DFT results

According to r²SCAN+rVV10, Ce<sub>2</sub>Rb<sub>2</sub>S<sub>6</sub>Sc (#12) has a plasma frequency ω<sub>p</sub> of 0.15 eV, a v<sub>F</sub>,rms of 0.14 ×10⁵ m/s, a resistivity–mean free path product (ρλ) of 314 ×10⁻¹⁶ Ω m², a smallest principal plasma frequency of 0.02 eV, a max. plasma freq. of 0.20 eV and a resistivity–mean free path product along the best axis of 195 ×10⁻¹⁶ Ω m².